Computed values

zinc-blende aluminum phosphide was studied in PBEsol+D3(BJ), where its directionally averaged hole effective mass (harmonic mean) equals 0.350 m_e. Within LDA, Sn2Ge2TeSSe2 (space group Pm) (2 + 2 superlattice) (remark: doubtful: the gap is so narrow that the bands may be inverted) is found to have a directionally averaged hole effective mass (harmonic mean) of 0.294 m_e. Within PBEsol, SrS2 (space group I4/mmm) is found to have a directionally averaged hole effective mass (harmonic mean) of 0.815 m_e. ScInGaAlO6 (space group R3) (1 + 1 superlattice) was studied in vdW-DF-cx (remark: doubtful), where its directionally averaged hole effective mass (harmonic mean) equals 2.215 m_e. BaSrZrSnO6 (space group #123) (2/2 superlattice) was studied in PBEsol, where its directionally averaged hole effective mass (harmonic mean) equals 1.348 m_e. Within PBEsol, Al3Ga3P4As2 (space group #8) (1/1 superlattice) is found to have a directionally averaged hole effective mass (harmonic mean) of 0.229 m_e. orthorhombic calcium chloride (space group #58) was studied in LDA (remark: doubtful), where its directionally averaged hole effective mass (harmonic mean) equals 1.098 m_e. Within mBJ, ordered Cd0.25Hg0.25Zn0.5Se (space group #156) (1/1 superlattice) is found to have a directionally averaged hole effective mass (harmonic mean) of 0.429 m_e. Within PBEsol, ordered Sn0.5Ge0.25Si0.25O2 (space group #6) is found to have a directionally averaged hole effective mass (harmonic mean) of 1.510 m_e. HfSn3Se4S4 (space group #166) (2/2 superlattice) was studied in r2SCAN, where its directionally averaged hole effective mass (harmonic mean) equals 0.437 m_e. Within PBEsol, ordered LiTa0.5Nb0.5O3 (space group #146) is found to have a directionally averaged hole effective mass (harmonic mean) of 2.005 m_e. Within LDA, Ge2SSe (space group Cm) (remark: doubtful: the gap is so narrow that the bands may be inverted) is found to have a directionally averaged hole effective mass (harmonic mean) of 0.269 m_e. Al2SbAs (space group Pca21) (2 + 2 superlattice) was studied in PBE, where its directionally averaged hole effective mass (harmonic mean) equals 0.232 m_e. Within PBEsol, ordered BTa0.5Nb0.5O4 (space group #51) (2/2 superlattice) (remark: doubtful) is found to have a directionally averaged hole effective mass (harmonic mean) of 1.904 m_e. ordered Cs0.5Rb0.5Br (space group #123) (1/1 superlattice) was studied in PBE (remark: doubtful), where its directionally averaged hole effective mass (harmonic mean) equals 1.365 m_e. Cd3STeSe (space group #25) (2/2 superlattice) was studied in RPBE, where its directionally averaged hole effective mass (harmonic mean) equals 0.350 m_e.